DFT-HSE06 gives In3Te2S2 [C2/m, monoclinic] a computed energy band gap of 0.00 eV.

DFT-HSE06 gives SnCa3Se4 [P4/mmm, tetragonal] ((001) in-plane biaxial strain of -1.6%) a computed energy band gap of 0.58 eV.

GW (G0W0 from PBEsol) predicts that Ba3SSe2 [Immm, orthorhombic] has a computed energy band gap of 3.13 eV.

DFT-HSE06 predicts that Ga2Al5As4Sb3 [R3m] has a computed energy band gap of 0.54 eV.